DFT results

According to r2SCAN meta-GGA, orthorhombic Ba4AlSbO8 (Cmmm, #65) has a volume of 15.3 Å³/atom.
At the r2SCAN+rVV10 level, monoclinic HgBiAs (C2/m, #12) shows a volume of 26.4 Å³/atom.
At the r2SCAN meta-GGA level, TlSe-type InGaTe2 (I4/mcm) shows a volume of 30.9 Å³/atom.
According to r2SCAN+rVV10, orthorhombic AgGaTeS (I2_12_12_1, #24) has a volume of 25.2 Å³/atom.